{"formula": "monoclinic CuNb2O6", "sg": "C2/m", "xc": "r2SCAN", "electron mass (along a) [m_e]": 2.1, "electron mass (along b) [m_e]": 3.9}
{"formula": "orthorhombic LiAmTi2O6", "sg": "Pmc2_1", "xc": "r2SCAN", "net moment [μB/atom]": 0.00}
{"formula": "rhombohedral Ca2YZn9", "sg": "R-3m", "xc": "r2SCAN", "remark": "metallic, and in good metals electrons carry most of the heat", "bulk over shear modulus": 1.75, "longitudinal sound speed [km/s]": 4.60, "transverse sound speed [km/s]": 2.62, "mean sound speed [km/s]": 2.91, "Debye temperature [K]": 331, "minimum lattice thermal conductivity [W/(m K)]": 0.80}
{"formula": "monoclinic Ca2Au7Ge2", "sg": "C2/m", "xc": "r2SCAN", "interband ε2 (3 eV)": 7.4, "interband ε2 (5 eV)": 5.8}